DFT results

crystal; case; functional; remark; C_Q(¹¹⁵In) [MHz]
amorphous InGaZnO4; "In atom (bonded to 5 O; 3.72 Å from the defect) at interstitial H (charge -1; as H on metal; nearest metals Ga at 1.7 Å, Zn at 1.8 Å, Ga at 2.9 Å, Zn at 2.9 Å and Ga at 3.2 Å)"; HSE06 on r2SCAN geometries; "such values missed their lab check, which had only other elements; a learned potential made the glass; usually not the lowest form at this charge"; 206